Simulation summary

DFT (PBEsol) gives wurtzite Al0.75Sc0.25N with La on 12.5% of the cation sites (stress-free, one quasi-random Al30Sc12La6N48 cell, uniform polarization reversal through the layered hexagonal structure) (remark: the same calculation in r2SCAN+rVV10 missed its lab check; real films switch at far lower fields) an intrinsic coercive field from the path's steepest slope (forward) of 17.2 MV/cm and an intrinsic coercive field from the path's steepest slope (backward) of 21.4 MV/cm. transition-state theory on optB88-vdW//r²SCAN+rVV10 gives MoCl5 adsorbed on a full inhibitor layer of butylsilane (bound by SiH3(nBu) + H* → SiC4H11* + H2; 2.7 per nm²) on amorphous Al2O3 with 7.2 OH per nm² (1.11 nm² cell) (remark: not checked against measurements; one patch of a glass that a learned potential made; the slab has a lower form; with estimated vibrations) a Arrhenius activation energy of molecular desorption (400 °C) of 1.05 eV, a log10 of the rate constant of molecular desorption in s⁻¹ (250 °C) of 8.4, a log10 of the rate constant of molecular desorption in s⁻¹ (400 °C) of 10.7 and a log10 of the rate constant of molecular desorption in s⁻¹ (550 °C) of 12.1. rev-vdW-DF2 gives the reaction SiH* → H* + Si* on Si-terminated ZrSi2(021) (axes c < a < b) a Si-H distance in the transition state (breaking bond) of 2.09 Å, a magnitude of the transition state's imaginary frequency (rigid slab) of 738 cm-1, a net Bader charge on the adsorbate in the transition state of -0.29 e and a zero-point correction to the forward barrier of -0.08 eV. ωB97M-V/SMD//B3LYP-D4 predicts that the aqueous cleavage of the Si-N bond of SiF3-N(SiH3)2 (a cluster model of silicon nitride) by water (helped by NH4⁺) (3 further explicit waters, etchant at 1 mol/L, associative path) (remark: this method missed its lab check) has an electronic energy of the third intermediate relative to the separated reactants (adduct) of -59.0 kJ/mol, an electronic energy of the fourth transition state relative to the separated reactants (Si-N breaks) of -49.8 kJ/mol and an electronic energy of the product complex relative to the separated reactants of -83.9 kJ/mol. rev-vdW-DF2 gives Ru(10$\bar{1}$1) with adsorbed C$_2$H$_5$ (remark: this method missed its lab check) a formation energy (against CH4(g) and H2(g)) of 0.52 eV. r²SCAN+rVV10//rev-vdW-DF2 gives breakdown of CHNC already adsorbed on molybdenum (111) into HCN* and adsorbed C (remark: not checked against measurements) a reaction energy (each species adsorbed separately) of -0.72 eV. r²SCAN on r²SCAN+rVV10 geometries predicts that the reaction Si-C + NH3 → Si-NH2 + H-C of one molecule with one Si-C bond in hydrogen-free silicon oxycarbide glass with 9 atomic percent carbon (simulated as Si$_{42}$C$_{10}$O$_{64}$) (local geometry of one 2.05 Å bond selected for an energetically low transition state: target Si linked to 2 O and 2 C, outgoing C to 4 Si with back bonds at 100°, 101° and 113° to the reacting bond) (remark: the same calculation in r2SCAN+rVV10 missed its lab check on reaction energies; the glass is a bond-switching model) has a reaction energy (from the free gas and the empty glass, negative if favourable) of -0.19 eV. transition-state theory on rev-vdW-DF2//r²SCAN+rVV10 predicts that the reaction [C4H9O]* + Ru(tmm)(CO)3 → [C4H9O]Ru(tmm)(CO)2* + CO (Ru(tmm)(CO)3 = tricarbonyl(trimethylenemethane)ruthenium) at a full inhibitor layer of butanal (bound by butanal + H* → C4H9O*; 3.0 per nm²), less one molecule per cell, on hydroxylated monoclinic ZrO$_2$($\bar{1}$11) with 4.5 bridging OH nm⁻² (cell footprint 1.33 nm², gas pressure set to 10 Pa) (remark: not checked against measurements; an unconfirmed saddle; the separated products may be too high; with estimated vibrations) has a log10 of the net rate per site in s⁻¹, ignoring competing reactions (150 °C) of -16.1, a log10 of the net rate per site in s⁻¹, ignoring competing reactions (250 °C) of -13.3 and a log10 of the net rate per site in s⁻¹, ignoring competing reactions (350 °C) of -11.4. CCSD(T)//ωB97X-D3(BJ) predicts that electron-impact ion-pair formation from gas-phase GeF(NH$_2$)$_3$ yielding GeF(NH$_2$)$_2$⁺ and NH$_2$⁻ (remark: not checked against measurements) has a thermochemical threshold energy at 0 K of 10.21 eV. LAK on r²SCAN geometries predicts that an O atom (bonded to 3 Ga; 3.92 Å from the defect) at interstitial H (charge -1; as a hydroxyl; nearest metals Ga at 2.6 Å, Zn at 2.7 Å, Ga at 3.1 Å, Ga at 3.2 Å and Ga at 3.3 Å) in amorphous Ga-Zn-O with Ga:Zn = 5:1 (remark: such values missed their lab check; a learned potential made the glass; metals trap two of the electrons, and in HSE06 such forms are almost never as stable as charge +1; includes a lasting rearrangement of the glass) has a quadrupole coupling C_Q of ¹⁷O of 3.65 MHz. r²SCAN+rVV10 predicts that the reaction O-H* + Hf(NMe2)4 → O-Hf(NMe2)3* + HNMe2 (Hf(NMe2)4 = tetrakis(dimethylamido)hafnium) on amorphous HfO2 with 6.7 OH per nm² (1.19 nm² cell) (remark: one patch of a glass that a learned potential made) has a length of the new Hf-O bond in the product of 2.14 Å. ωB97M-V//ωB97X-D3(BJ) gives the gas-phase dissociative ionization e⁻ + InH(OiPr) → In(OiPr) + H⁺ + 2 e⁻ (remark: not checked against measurements) a thermochemical threshold energy at 0 K of 14.36 eV. HSE06 on r²SCAN geometries predicts that an O atom (bonded to 1 In and 2 Zn at 1.92 to 2.11 Å) in amorphous In-Zn-O with In:Zn = 1:5 (quenched, defect-free, sample ID 1) (remark: such values missed their lab check; a learned potential made the glass) has a quadrupole coupling C_Q of ¹⁷O of 4.06 MHz. DFT (r2SCAN) predicts that tantalum nitride (P$\bar{6}$m2) (WC prototype, [0001] compression, all other stresses zero) (remark: past the first instability in r2SCAN) has a stiffness of the softest long-wavelength acoustic wave (at 22% compressive strain) of -65.3 GPa and a stiffness of the softest long-wavelength acoustic wave (at 24% compressive strain) of -153.8 GPa. RPBE//rev-vdW-DF2 predicts that O2 adsorbed on Rh(111) precovered with 6.0 Cl per nm² (1.01 nm² cell) (remark: the same calculation in rev-vdW-DF2 missed its lab check on clean surfaces; an adsorbed state may be short-lived) has a change in adsorption energy from the clean surface (positive if weaker) of 0.44 eV. ωB97M(2)//PBE0-D3(BJ) predicts that the gas-phase reaction ZnCl → Zn + Cl has a bond dissociation enthalpy at 298 K of 210.1 kJ/mol. scalar-relativistic ωB97M-V gives the Br–Ba pair (neutral atoms, isolated) (lowest potential curve found, separated-atom asymptote set to zero) (remark: not checked against measurements) an interaction energy (0.3 Å apart) of 11274.0 eV, an interaction energy (0.35 Å apart) of 7679.8 eV, an interaction energy (0.4 Å apart) of 5273.8 eV, an interaction energy (0.45 Å apart) of 3737.4 eV, an interaction energy (0.5 Å apart) of 2746.8 eV and an interaction energy (0.6 Å apart) of 1592.7 eV. r²SCAN+rVV10 gives the etch step (*Ge)(*GeH)(*Si)SiH + H(g) → (*Ge)(*GeH)SiH2 + *Si• (H• breaking the Si-Si back bond) on (2×1)-reconstructed Si$_{0.5}$Ge$_{0.5}$(100) surface with each dimer atom terminated by one hydrogen atom (at a site with one Si that starts bonded to H at 1.49, Si at 2.36, Ge at 2.40 and Ge at 2.45 Å, whose 2.36 Å bond breaks, 1.22 nm² cell) (remark: one random arrangement of the alloy) a length of the new Si-H bond in the product of 1.50 Å. CCSD(T)//ωB97X-D3(BJ) gives the gas-phase dissociation PdF2 → PdF + F (remark: not checked against measurements; a ground state's spin is unsure) a bond dissociation energy at 0 K of 3.05 eV. ωB97X-D3(BJ) predicts that gaseous AsCl3⁺ (doublet, cation of: arsenic trichloride) has a Hirshfeld charge on the As atom of 0.59 e, a Hirshfeld charge on each Cl atom of 0.14 e, a Hirshfeld spin population on the As atom of 0.47 and a Hirshfeld spin population on each Cl atom of 0.18. r²SCAN molecular dynamics predicts that the recoil ejection of O from the surface of (101)-oriented α-cristobalite SiO$_2$ with surface fluorine at an areal density of 4.9 × 10¹⁴ cm⁻² (O atom 1.42 Å below the topmost atom, with 2 O-Si bonds to the surface, recoil along the outward surface normal, 1.63 nm² cell, 0 K) (remark: not checked against measurements) has an outward kinetic energy left to the O once it has escaped (estimated after a recoil of 11.92 eV) of 0.07 eV and an outward kinetic energy left to the O once it has escaped (estimated after a recoil of 13.6 eV) of 2.47 eV. PBE0-D3(BJ) on r²SCAN+rVV10 geometries gives the reaction B-C + H2O → B-OH + H-C of one molecule with one B-C bond in amorphous SiBCN with 8 at.% H (Si$_{28}$B$_{24}$N$_{54}$C$_8$H$_{10}$ model) (single site selected for low E$_{TS}$, d(B–C) = 1.59 Å, attacked B bonded to 2 N + 1 C, leaving C to 3 B + 1 Si at θ = 99°, 116°, 126° from this bond) (remark: not checked against measurements; the glass is a bond-switching model; this glass's gap and easiest reactions may be those of defects) an energy of the molecule beside the bond before it reacts (relative to the free gas and the empty glass) of -1.20 eV. DFT-LDA predicts that Sn-doped rutile TiO$_2$ (3 Sn replacing Ti in 8 formula units) (one quasi-random cell, stress-free, space group Imm2, the ideal rutile cell's axes a ≤ b, single domain at 0 K and fixed strain) (remark: the same calculation in r2SCAN+rVV10 missed its lab check; functionals give different space groups; seems to include a switch that may be irreversible; the cell is polar, so this may be a frozen ferroelectric's response; undoped rutile TiO2 comes out much too soft) has a permittivity between fields of ±1 MV/cm (along b) of 138, a polarization induced by 1 MV/cm (along b, in the stiffer sense) of 4.53 μC/cm², an energy density stored at 1 MV/cm (along b, in the stiffer sense) of 2.20 J/cm³, a polarization induced by 1 MV/cm (along b, in the softer sense) of 19.78 μC/cm² and an energy density stored at 1 MV/cm (along b, in the softer sense) of 2.23 J/cm³. LAK predicts that the scandium osmium boride ScOsB$_2$ (Pnma) (r²SCAN meta-GGA geometry, axes labelled c, a, b from longest to shortest) has a product ρλ of resistivity and mean free path (constant mean free path, along a) of 28.5 ×10⁻¹⁶ Ω m², a product ρλ of resistivity and mean free path (constant mean free path, along b) of 32.9 ×10⁻¹⁶ Ω m², a product ρλ of resistivity and mean free path (constant mean free path, along c) of 34.4 ×10⁻¹⁶ Ω m² and a product ρλ of resistivity and mean free path (constant mean free path, from the conductivity's mean over directions) of 31.7 ×10⁻¹⁶ Ω m².